Relaxed structures from a DFT study of S on Sb's site in GaAlSb2 (P-4m2)

They can include metastable forms and reference structures, such as a clean host or a free molecule. Learned potentials proposed many of the starting structures, and made any amorphous part.

A periodic cell (Al24Ga24SSb47, charge -1), relaxed in r2SCAN+rVV10:
96
Lattice="8.6766 0 -12.2576 4.3383 13.0149 -6.1288 8.6766 4.3383 12.2576" pbc="T T T"
Sb 15.146 13.28 -13.977
Sb 10.843 8.689 -13.768
Sb 10.784 12.975 -13.695
Ga 13.076 13.028 -12.336
Ga 13.025 8.686 -12.247
Ga 9.319 4.161 -11.636
Sb 13.024 10.884 -10.757
Sb 13.005 6.507 -10.741
Sb 8.704 6.613 -10.731
Sb 8.642 10.881 -10.661
Sb 17.335 15.198 -10.745
S 8.427 1.329 -10.302
Al 10.368 2.528 -9.742
Al 6.53 2.025 -9.207
Al 6.534 6.529 -9.218
Al 10.838 6.616 -9.156
Al 10.863 10.905 -9.19
Al 15.181 10.867 -9.198
Sb 10.784 4.351 -7.751
Sb 6.558 4.295 -7.741
Sb 6.509 8.681 -7.642
Sb 15.19 8.702 -7.646
Sb 10.899 8.764 -7.613
Sb 15.168 13.038 -7.648
Sb 6.456 13.08 -7.58
Sb 10.853 13.053 -7.62
Ga 12.956 4.341 -6.164
Ga 4.29 0 -6.062
Ga 8.682 4.353 -6.149
Ga 8.696 8.722 -6.131
Ga 13.048 8.718 -6.072
Ga 8.669 13.047 -6.105
Ga 13.027 13.01 -6.075
Ga 17.328 13.023 -6.111
Ga 21.603 17.216 -6.076
Sb 4.325 2.18 -4.578
Sb 8.673 2.168 -4.636
Sb 4.365 6.464 -4.641
Sb 8.69 6.533 -4.631
Sb 13.033 6.515 -4.592
Sb 4.331 10.736 -4.565
Sb 8.667 10.874 -4.583
Sb 17.339 10.859 -4.578
Sb 12.944 15.211 -4.592
Sb 17.314 15.19 -4.581
Sb 13.091 10.848 -4.501
Al 6.526 2.195 -3.064
Al 10.827 2.192 -3.072
Al 2.191 6.542 -3.096
Al 10.852 6.542 -3.069
Al 6.527 6.562 -3.087
Al 10.854 10.867 -3.053
Al 15.126 15.196 -3.05
Al 2.15 2.225 -3.036
Al 15.191 6.614 -2.979
Al 6.504 10.947 -3.012
Al 19.496 15.191 -3.04
Al 15.259 10.736 -2.892
Sb 6.569 4.388 -1.552
Sb 2.201 4.413 -1.548
Sb 10.851 4.362 -1.53
Sb 15.146 4.376 -1.512
Sb 6.522 8.725 -1.524
Sb 10.899 8.698 -1.506
Sb 10.816 13.044 -1.517
Sb 15.174 13.025 -1.51
Sb 15.506 8.616 -1.236
Ga 4.391 4.354 -0.075
Ga 8.569 13.07 -0.09
Ga 12.992 4.344 0.025
Ga 8.697 4.364 0.004
Ga 8.703 8.704 -0.003
Ga 13.136 8.687 -0.036
Ga 12.997 13.037 0.011
Ga 17.339 13.089 0.013
Sb 4.198 2.223 1.498
Sb 8.691 6.533 1.531
Sb 13.034 6.524 1.523
Sb 8.651 10.903 1.482
Sb 13.015 10.853 1.52
Sb 12.993 15.21 1.537
Al 10.824 10.875 3.035
Al 6.393 2.192 3.058
Al 6.5 6.536 3.056
Al 10.862 6.517 3.079
Al 10.822 15.206 3.078
Al 15.133 15.223 3.125
Sb 6.472 4.363 4.598
Sb 10.82 4.351 4.633
Sb 10.841 8.702 4.596
Sb 10.825 13.024 4.613
Ga 8.634 4.368 6.139
Ga 13.049 8.635 6.073
Ga 8.681 8.695 6.145
Ga 13.015 12.961 6.118
Sb 8.654 6.529 7.677

A periodic cell (Al12Ga12SSb23, charge -1), relaxed in r2SCAN+rVV10 with forces of up to 0.14 eV/Å left:
48
Lattice="-4.3383 -8.6766 -6.1288 4.3383 -8.6766 6.1288 -8.6766 4.3383 6.1288" pbc="T T T"
Al -6.275 -6.427 -3.152
Al -2.184 -10.862 -3.075
Al -2.387 -6.422 -3.139
Sb -6.463 -8.61 -1.585
Sb -2.214 -8.63 -1.607
Sb -2.145 -13.03 -1.51
Sb -6.463 -4.316 -1.528
Sb -2.168 -4.326 -1.509
Ga -4.322 -13.015 0.009
Ga -8.659 -8.652 -0.035
Ga -4.327 -8.665 -0.008
Ga -0.034 -8.749 -0.042
Ga -8.662 -4.318 -0.022
Ga -4.322 -4.318 0.039
Ga -0.022 -13.073 0.125
Ga -0.01 -4.453 0.092
Sb -4.284 -10.823 1.513
Sb -0.011 -6.644 1.547
Sb -8.677 -6.491 1.511
Sb -8.782 -2.156 1.543
Sb -0.025 -2.226 1.549
Sb 0.073 -10.874 1.571
Sb -4.351 -6.513 1.552
Sb -4.383 -2.14 1.552
S 0.012 -15.032 1.683
Al -6.461 -10.809 3.049
Al -2.125 -10.812 3.081
Al -6.54 -6.5 3.104
Al -2.175 -6.512 3.095
Al -2.178 -2.155 3.07
Al -6.581 -2.11 3.084
Sb -2.188 -8.664 4.65
Sb -6.511 -4.304 4.601
Sb -2.16 -4.319 4.604
Sb -6.528 0.069 4.615
Sb -6.513 -12.869 4.671
Sb -6.534 -8.685 4.661
Sb 2.22 -8.556 4.738
Ga -8.629 2.798 5.049
Ga 0.007 -8.65 6.14
Ga -4.324 -4.339 6.126
Ga -4.349 -8.647 6.177
Sb -4.308 -2.147 7.635
Sb -4.268 -6.46 7.688
Sb 0.118 -6.492 7.681
Al -6.496 -2.19 9.192
Al -6.413 -6.387 9.311
Al -2.074 -6.367 9.256

A periodic cell (Al12Ga12SSb23, charge +1), relaxed in HSE06 with forces of up to 0.11 eV/Å left:
48
Lattice="-4.3383 -8.6766 -6.1288 4.3383 -8.6766 6.1288 -8.6766 4.3383 6.1288" pbc="T T T"
Ga -4.334 -8.673 -6.08
Al -6.315 -6.515 -3.173
Al -2.326 -6.52 -3.186
Sb -6.463 -8.658 -1.589
Sb -2.215 -8.664 -1.585
Sb -6.453 -4.375 -1.586
Sb -2.217 -4.372 -1.588
Sb -2.163 -13.053 -1.502
Ga 0.012 -13.05 0.043
Ga -4.342 -8.695 0.005
Ga -8.644 -4.381 -0.047
Ga -4.343 -4.362 0.016
S 0.007 -15.209 1.545
Sb -4.317 -10.862 1.524
Sb -8.682 -6.529 1.501
Sb -4.353 -6.538 1.54
Sb -0.008 -6.521 1.509
Sb -8.75 -2.207 1.485
Sb -4.379 -2.186 1.525
Sb 0.035 -10.853 1.553
Sb -0.021 -2.195 1.553
Al -6.498 -10.86 3.044
Al -6.574 -2.191 3.05
Al -2.151 -10.848 3.07
Al -10.829 -6.534 3.073
Al -6.539 -6.539 3.075
Al -2.172 -6.514 3.059
Al -2.208 -2.185 3.071
Sb -6.514 -12.998 4.616
Sb -6.503 -8.726 4.621
Sb -2.164 -8.679 4.594
Sb 2.17 -8.629 4.632
Sb -6.512 -4.359 4.579
Sb -2.172 -4.352 4.595
Sb -6.509 -0.015 4.569
Ga -4.325 -8.686 6.135
Ga -0.012 -4.351 6.134
Ga -8.694 -4.346 6.079
Ga -4.345 -4.349 6.121
Ga -8.693 -0.023 6.078
Ga -4.322 0.006 6.075
Ga -0.019 -8.679 6.151
Sb -4.312 -2.164 7.616
Sb -4.297 -6.511 7.653
Sb 0.087 -6.506 7.669
Al -6.448 -6.485 9.223
Al -2.127 -6.506 9.206
Al -6.487 -2.162 9.157

A periodic cell (Al12Ga12SSb23, net moment 1 μB), relaxed in HSE06 with forces of up to 0.15 eV/Å left:
48
Lattice="-4.3383 -8.6766 -6.1288 4.3383 -8.6766 6.1288 -8.6766 4.3383 6.1288" pbc="T T T"
Ga -4.321 -8.666 -5.983
Al -6.319 -6.504 -3.158
Al -2.354 -6.519 -3.172
Sb -6.462 -8.667 -1.591
Sb -2.217 -8.68 -1.594
Sb -6.463 -4.365 -1.575
Sb -2.209 -4.367 -1.587
Sb -2.134 -13.047 -1.495
Ga -8.666 -4.373 -0.057
Ga -4.338 -8.702 0.006
Ga -4.336 -4.35 0.01
Ga 0.006 -13.031 0.129
Sb -4.331 -10.865 1.535
Sb 0.023 -10.803 1.532
Sb -8.687 -6.529 1.492
Sb -4.357 -6.531 1.531
Sb -0.007 -6.531 1.507
Sb -8.774 -2.2 1.483
Sb -4.37 -2.179 1.522
Sb -0.013 -2.249 1.516
S 0 -15.16 1.586
Al -6.578 -2.188 3.033
Al -6.518 -10.864 3.063
Al -2.147 -10.84 3.064
Al -10.849 -6.557 3.056
Al -6.543 -6.543 3.07
Al -2.175 -6.521 3.056
Al -2.182 -2.199 3.056
Sb -6.539 -13.02 4.615
Sb -6.539 -8.712 4.626
Sb -2.163 -8.68 4.605
Sb 2.218 -8.659 4.636
Sb -6.519 -4.353 4.571
Sb -2.172 -4.357 4.599
Sb -6.52 -0.017 4.561
Ga -4.344 -8.686 6.118
Ga 0.017 -8.683 6.125
Ga -4.348 -4.35 6.117
Ga 0.008 -4.351 6.126
Ga -8.701 -4.324 6.079
Ga -8.699 -0.055 6.084
Ga -4.327 0.001 6.067
Sb -4.309 -6.517 7.646
Sb -4.332 -2.165 7.616
Sb 0.089 -6.514 7.658
Al -6.473 -6.48 9.206
Al -2.128 -6.502 9.193
Al -6.499 -2.177 9.181

A periodic cell (Al12Ga12SSb23, charge -1), relaxed in HSE06:
48
Lattice="-4.3383 -8.6766 -6.1288 4.3383 -8.6766 6.1288 -8.6766 4.3383 6.1288" pbc="T T T"
S -4.565 -7.355 -4.161
Al -2.604 -6.188 -3.63
Al -6.494 -6.673 -3.084
Al -2.151 -10.875 -2.929
Sb -2.216 -8.472 -1.747
Sb -2.25 -4.341 -1.673
Sb -6.476 -4.405 -1.633
Sb -6.57 -8.748 -1.454
Sb -1.837 -13.011 -1.304
Ga -4.198 -13.009 -0.08
Ga -4.277 -8.691 -0.071
Ga -0.101 -8.631 -0.126
Ga -8.662 -4.374 -0.062
Ga -0.078 -4.411 -0.073
Ga -4.341 -4.337 -0.046
Ga -0.053 -0.154 0.064
Sb -8.789 -2.169 1.434
Sb -4.304 -10.858 1.491
Sb 0.033 -10.743 1.46
Sb -8.721 -6.507 1.525
Sb -4.323 -6.504 1.469
Sb 0.036 -6.534 1.503
Sb -4.393 -2.186 1.514
Sb 0.006 -2.303 1.57
Al -2.115 -10.856 3.012
Al -6.483 -10.795 3.037
Al -2.151 -6.5 3.02
Al -6.497 -6.445 2.995
Al -6.607 -2.151 3.025
Al 2.154 -10.744 3.066
Al -2.207 -2.196 3.071
Al 2.173 -6.382 3.152
Sb -2.108 -8.678 4.548
Sb -6.452 -8.6 4.511
Sb -6.552 -12.953 4.624
Sb 2.168 -8.608 4.639
Sb -2.132 -4.365 4.605
Sb -6.521 -4.305 4.572
Sb -6.544 0.014 4.573
Ga -4.288 -8.68 6.03
Ga -4.333 -4.344 6.114
Ga -0.007 -8.672 6.152
Ga -4.403 -0.034 6.176
Ga -7.961 -8.855 6.726
Sb -4.341 -6.523 7.631
Sb 0.01 -6.477 7.642
Sb -4.368 -2.2 7.689
Al -2.18 -6.462 9.199

A periodic cell (Al12Ga12SSb23, charge -3), relaxed in HSE06:
48
Lattice="-4.3383 -8.6766 -6.1288 4.3383 -8.6766 6.1288 -8.6766 4.3383 6.1288" pbc="T T T"
S -4.267 -7.839 -4.084
Al -2.18 -10.879 -2.954
Sb -6.506 -8.456 -1.675
Sb -2.17 -8.512 -1.675
Sb -6.515 -4.368 -1.63
Sb -2.261 -4.4 -1.617
Sb -1.923 -12.976 -1.29
Ga -4.284 -12.983 -0.073
Ga -4.335 -8.663 -0.103
Ga -0.067 -8.708 -0.064
Ga -0.077 -4.492 -0.057
Ga -8.614 -8.649 -0.04
Ga -8.614 -4.349 0.01
Ga -4.392 -4.316 -0.023
Ga 0.087 -13.465 1.155
Sb -4.338 -10.812 1.503
Sb 0.026 -6.591 1.543
Sb -4.384 -6.501 1.504
Sb 0 -2.379 1.536
Sb -8.734 -2.147 1.488
Sb -4.365 -2.148 1.515
Sb -0.01 -10.78 1.555
Sb -8.707 -6.514 1.555
Al -1.727 -14.93 2.529
Al -11.207 -1.965 2.521
Al -2.193 -6.446 3.033
Al -6.556 -2.171 3.047
Al -2.165 -10.769 3.088
Al 2.132 -10.786 3.125
Al -6.485 -10.723 3.1
Al -6.523 -6.606 3.113
Al -2.178 -2.07 3.075
Al 2.183 -6.356 3.157
Sb -6.461 -12.978 4.579
Sb -2.197 -8.591 4.609
Sb 2.202 -8.602 4.645
Sb -6.512 -4.357 4.582
Sb -2.185 -4.275 4.59
Sb -6.519 -0.01 4.597
Sb -6.735 -8.68 4.782
Ga -4.418 -8.656 6.069
Ga -0.016 -8.62 6.141
Ga -8.623 4.093 6.11
Ga -4.351 -4.324 6.157
Sb 0.072 -6.447 7.648
Sb -4.353 -6.514 7.686
Sb -4.339 -2.129 7.675
Al -2.125 -6.498 9.187

A periodic cell (Al12Ga12SSb23, charge -2, net moment 1 μB), relaxed in HSE06:
48
Lattice="-4.3383 -8.6766 -6.1288 4.3383 -8.6766 6.1288 -8.6766 4.3383 6.1288" pbc="T T T"
S -4.569 -7.56 -4.064
Al -2.656 -6.18 -3.657
Al -6.47 -6.682 -3.109
Al -2.182 -10.822 -2.929
Sb -2.183 -8.428 -1.731
Sb -2.214 -4.344 -1.663
Sb -6.458 -4.412 -1.649
Sb -6.57 -8.742 -1.447
Sb -1.881 -12.964 -1.345
Ga -4.215 -12.993 -0.08
Ga -4.259 -8.682 -0.077
Ga -0.087 -8.657 -0.087
Ga -0.081 -4.403 -0.063
Ga -4.316 -4.328 -0.056
Ga -8.626 -4.372 -0.044
Ga -0.066 -0.145 0.035
Sb 0.052 -10.82 1.43
Sb -4.298 -10.845 1.497
Sb -8.715 -6.507 1.549
Sb -4.329 -6.499 1.475
Sb 0.035 -6.529 1.507
Sb 0.019 -2.296 1.541
Sb -8.776 -2.187 1.468
Sb -4.363 -2.183 1.512
Al -2.085 -10.855 2.995
Al -6.493 -6.483 3.032
Al -2.153 -6.505 3.026
Al -6.578 -2.154 3.017
Al -6.47 -10.767 3.062
Al 2.148 -10.758 3.063
Al 2.159 -6.357 3.143
Al -2.177 -2.186 3.06
Sb -6.528 -12.946 4.628
Sb -2.125 -8.688 4.555
Sb -6.516 -8.611 4.595
Sb 2.159 -8.591 4.611
Sb -2.14 -4.357 4.601
Sb -6.518 -4.311 4.575
Sb -6.535 0.008 4.581
Ga -4.313 -8.702 6.053
Ga -0.003 -8.672 6.14
Ga -4.336 -4.346 6.125
Ga -4.398 -0.031 6.192
Ga -8.256 -9.054 6.687
Sb -4.331 -6.532 7.642
Sb 0.019 -6.474 7.636
Sb -4.358 -2.199 7.706
Al -2.165 -6.461 9.209

A periodic cell (Al12Ga12SSb23, charge +1), relaxed in DD-RSH-CAM:
48
Lattice="-4.3383 -8.6766 -6.1288 4.3383 -8.6766 6.1288 -8.6766 4.3383 6.1288" pbc="T T T"
Ga -4.334 -8.673 -6.08
Al -6.315 -6.515 -3.173
Al -2.326 -6.52 -3.186
Sb -6.462 -8.658 -1.597
Sb -2.215 -8.664 -1.594
Sb -6.452 -4.375 -1.595
Sb -2.217 -4.372 -1.596
Sb -2.162 -13.053 -1.511
Ga 0.013 -13.051 0.043
Ga -4.342 -8.695 0.005
Ga -8.643 -4.381 -0.047
Ga -4.343 -4.362 0.016
Sb -4.317 -10.862 1.533
Sb -8.682 -6.529 1.51
Sb -4.353 -6.538 1.549
Sb -0.008 -6.521 1.518
Sb -8.75 -2.206 1.493
Sb -4.379 -2.186 1.534
S 0.007 -15.209 1.553
Sb 0.034 -10.853 1.562
Sb -0.021 -2.195 1.562
Al -6.499 -10.86 3.044
Al -6.574 -2.191 3.049
Al -2.151 -10.848 3.07
Al -10.829 -6.534 3.073
Al -6.54 -6.539 3.075
Al -2.172 -6.514 3.059
Al -2.208 -2.185 3.071
Sb -6.514 -12.998 4.608
Sb -6.503 -8.726 4.612
Sb -2.164 -8.679 4.585
Sb 2.17 -8.629 4.623
Sb -6.512 -4.359 4.571
Sb -2.172 -4.352 4.587
Sb -6.509 -0.015 4.56
Ga -4.325 -8.687 6.135
Ga -0.012 -4.351 6.134
Ga -8.694 -4.346 6.079
Ga -4.344 -4.349 6.121
Ga -8.693 -0.023 6.078
Ga -4.322 0.006 6.074
Ga -0.018 -8.679 6.151
Sb -4.313 -2.164 7.625
Sb -4.297 -6.511 7.662
Sb 0.087 -6.506 7.678
Al -6.449 -6.485 9.223
Al -2.127 -6.506 9.206
Al -6.487 -2.162 9.157

A periodic cell (Al12Ga12SSb23, net moment 1 μB), relaxed in DD-RSH-CAM:
48
Lattice="-4.3383 -8.6766 -6.1288 4.3383 -8.6766 6.1288 -8.6766 4.3383 6.1288" pbc="T T T"
Ga -4.321 -8.662 -5.977
Al -6.313 -6.508 -3.157
Al -2.367 -6.522 -3.183
Sb -6.461 -8.667 -1.598
Sb -2.216 -8.675 -1.603
Sb -6.454 -4.368 -1.586
Sb -2.213 -4.372 -1.602
Sb -2.126 -13.05 -1.501
Ga -8.66 -4.371 -0.062
Ga -4.337 -8.704 0.007
Ga -4.333 -4.352 0.016
Ga 0.016 -13.044 0.137
Sb -4.331 -10.869 1.544
Sb 0.026 -10.807 1.543
Sb -8.692 -6.526 1.498
Sb -4.362 -6.536 1.543
Sb -0.015 -6.526 1.514
Sb -8.779 -2.202 1.494
Sb -4.377 -2.175 1.533
Sb -0.014 -2.244 1.53
S -0.007 -15.173 1.585
Al -6.585 -2.187 3.036
Al -6.515 -10.865 3.063
Al -2.148 -10.842 3.063
Al -10.845 -6.556 3.062
Al -6.55 -6.546 3.067
Al -2.179 -6.518 3.058
Al -2.188 -2.196 3.057
Sb -6.515 -0.013 4.549
Sb -6.545 -13.017 4.611
Sb -6.536 -8.713 4.615
Sb -2.161 -8.681 4.592
Sb 2.22 -8.651 4.631
Sb -6.519 -4.357 4.559
Sb -2.167 -4.355 4.59
Ga -4.34 -8.689 6.117
Ga 0.015 -8.678 6.129
Ga 0.012 -4.354 6.125
Ga -8.699 -4.324 6.079
Ga -4.347 -4.348 6.114
Ga -8.698 -0.049 6.077
Ga -4.323 0 6.069
Sb -4.329 -2.166 7.628
Sb -4.309 -6.516 7.651
Sb 0.09 -6.51 7.675
Al -6.468 -6.478 9.208
Al -2.131 -6.498 9.192
Al -6.503 -2.174 9.176

A periodic cell (Al12Ga12SSb23, charge -1), relaxed in DD-RSH-CAM:
48
Lattice="-4.3383 -8.6766 -6.1288 4.3383 -8.6766 6.1288 -8.6766 4.3383 6.1288" pbc="T T T"
S -4.568 -7.357 -4.151
Al -2.607 -6.191 -3.632
Al -6.494 -6.672 -3.086
Al -2.15 -10.874 -2.92
Sb -2.216 -8.462 -1.762
Sb -2.248 -4.345 -1.683
Sb -6.473 -4.406 -1.642
Sb -6.571 -8.747 -1.457
Sb -1.817 -13.007 -1.298
Ga -4.19 -13.008 -0.084
Ga -4.272 -8.691 -0.075
Ga -0.105 -8.634 -0.13
Ga -8.658 -4.374 -0.063
Ga -0.08 -4.41 -0.073
Ga -4.337 -4.339 -0.046
Ga -0.052 -0.147 0.067
Sb -8.791 -2.173 1.445
Sb -4.305 -10.858 1.494
Sb 0.03 -10.753 1.457
Sb -8.726 -6.506 1.533
Sb -4.322 -6.506 1.475
Sb 0.04 -6.537 1.509
Sb -4.393 -2.187 1.522
Sb 0.012 -2.3 1.578
Al -2.116 -10.857 3.01
Al -6.483 -10.793 3.036
Al -2.149 -6.498 3.019
Al -6.5 -6.443 2.993
Al -6.608 -2.149 3.026
Al 2.15 -10.743 3.066
Al -2.205 -2.195 3.069
Al 2.173 -6.375 3.157
Sb -2.108 -8.678 4.541
Sb -6.462 -8.598 4.505
Sb -6.552 -12.949 4.62
Sb 2.169 -8.603 4.634
Sb -2.128 -4.363 4.6
Sb -6.521 -4.305 4.568
Sb -6.544 0.017 4.568
Ga -4.292 -8.684 6.029
Ga -4.332 -4.347 6.114
Ga -0.007 -8.672 6.153
Ga -4.406 -0.035 6.18
Ga -7.972 -8.872 6.722
Sb -4.344 -6.527 7.638
Sb 0.008 -6.473 7.647
Sb -4.37 -2.204 7.697
Al -2.181 -6.458 9.2

A periodic cell (Al12Ga12SSb23, charge -3), relaxed in DD-RSH-CAM:
48
Lattice="-4.3383 -8.6766 -6.1288 4.3383 -8.6766 6.1288 -8.6766 4.3383 6.1288" pbc="T T T"
S -4.267 -7.845 -4.075
Al -2.18 -10.878 -2.946
Sb -2.168 -8.503 -1.686
Sb -6.508 -8.447 -1.684
Sb -6.516 -4.375 -1.642
Sb -2.262 -4.404 -1.628
Sb -1.903 -12.973 -1.284
Ga -4.278 -12.983 -0.075
Ga -4.335 -8.663 -0.107
Ga -0.066 -8.709 -0.069
Ga -0.08 -4.494 -0.058
Ga -8.613 -8.649 -0.039
Ga -8.611 -4.348 0.012
Ga -4.394 -4.319 -0.024
Ga 0.086 -13.475 1.137
Sb -4.338 -10.812 1.508
Sb -0.011 -10.788 1.548
Sb -4.387 -6.504 1.511
Sb 0.003 -2.378 1.546
Sb -4.364 -2.151 1.521
Sb -8.735 -2.145 1.498
Sb 0.029 -6.594 1.551
Sb -8.711 -6.514 1.563
Al -1.723 -14.937 2.525
Al -11.211 -1.97 2.518
Al -2.194 -6.444 3.032
Al -6.555 -2.17 3.047
Al -2.164 -10.771 3.087
Al 2.127 -10.785 3.126
Al -6.486 -10.718 3.101
Al -6.526 -6.611 3.115
Al -2.177 -2.065 3.076
Al 2.185 -6.349 3.161
Sb -6.458 -12.973 4.573
Sb -2.199 -8.589 4.603
Sb 2.202 -8.597 4.64
Sb -6.51 -4.359 4.573
Sb -2.183 -4.272 4.585
Sb -6.518 -0.008 4.593
Sb -6.754 -8.68 4.785
Ga -4.425 -8.657 6.068
Ga -0.016 -8.619 6.143
Ga -8.62 4.097 6.11
Ga -4.351 -4.325 6.158
Sb -4.356 -6.517 7.694
Sb 0.074 -6.445 7.658
Sb -4.34 -2.13 7.682
Al -2.126 -6.496 9.187

A periodic cell (Al12Ga12SSb23, charge -2, net moment 1 μB), relaxed in DD-RSH-CAM:
48
Lattice="-4.3383 -8.6766 -6.1288 4.3383 -8.6766 6.1288 -8.6766 4.3383 6.1288" pbc="T T T"
S -4.57 -7.565 -4.051
Al -2.66 -6.186 -3.658
Al -6.468 -6.681 -3.113
Al -2.183 -10.82 -2.921
Sb -2.178 -8.418 -1.745
Sb -6.457 -4.414 -1.66
Sb -2.217 -4.346 -1.675
Sb -6.57 -8.742 -1.45
Sb -1.862 -12.961 -1.34
Ga -4.208 -12.992 -0.083
Ga -4.252 -8.684 -0.083
Ga -0.089 -8.658 -0.09
Ga -0.083 -4.403 -0.066
Ga -4.316 -4.33 -0.056
Ga -8.622 -4.373 -0.044
Ga -0.064 -0.135 0.036
Sb 0.051 -10.831 1.424
Sb -4.299 -10.844 1.501
Sb -4.33 -6.503 1.479
Sb 0.037 -6.53 1.514
Sb 0.023 -2.292 1.546
Sb -8.782 -2.19 1.481
Sb -4.363 -2.185 1.519
Sb -8.722 -6.506 1.558
Al -2.084 -10.857 2.992
Al -6.496 -6.482 3.03
Al -2.154 -6.504 3.025
Al -6.58 -2.153 3.016
Al -6.47 -10.764 3.063
Al 2.145 -10.756 3.062
Al 2.16 -6.35 3.147
Al -2.175 -2.184 3.059
Sb -2.127 -8.688 4.547
Sb -6.526 -12.942 4.624
Sb -6.527 -8.608 4.593
Sb 2.159 -8.586 4.605
Sb -2.136 -4.355 4.596
Sb -6.518 -4.31 4.569
Sb -6.535 0.01 4.574
Ga -4.316 -8.707 6.054
Ga -0.004 -8.672 6.142
Ga -4.335 -4.348 6.125
Ga -4.399 -0.032 6.196
Ga -8.262 -9.069 6.687
Sb -4.333 -6.536 7.647
Sb 0.019 -6.471 7.642
Sb -4.359 -2.202 7.715
Al -2.164 -6.457 9.209
